Compound, Method, Remark, Result
the gas-phase dissociative ionization e⁻ + GeH(OMe) → GeH + OCH3⁺ (rearranged) + 2 e⁻, r2SCAN-D4//ωB97X-D3(BJ), not checked against measurements, thermodynamic threshold energy at 0 K 11.06 eV
OCH3-terminated α-cristobalite SiO2(101) (4.9 OCH3/nm²), HSE06 ΔSCF on r2SCAN+rVV10 geometries, "its lab check passed, but had no case like this", "Si 2p3/2 core-electron binding energy (CEBE) in the slab interior at ~5 Å depth, referred to vacuum and anchored to one measured line 107.63 eV; O 1s core-electron binding energy (CEBE) in the slab interior at ~5 Å depth, referred to vacuum and anchored to one measured line 536.80 eV"